{"formula": "Zr2VN3", "sg": "Immm", "case": "(010) surface, 4.5 Å film", "xc": "MACE-MPA-0 (machine-learned potential)", "surface energy γ [J m-2]": 1.36}